Calculated properties

beta-Si3N4 (space group P63/m), Cr_{Si} center, charge -2, spin 2, about Cs symmetry, nucleus: N with 2 Si at 1.65 to 1.66 Å and 1 Cr at 1.94 Å, 1.94 Å from the atom with the most spin by PBEsol on HSE06 geometries → ¹⁴N Fermi contact hyperfine constant -3.45 MHz, ¹⁴N anisotropic hyperfine constant b (A∥ = a + 2b) 0.22 MHz, net unpaired spin inside the atomic Voronoi polyhedron 0.048 electrons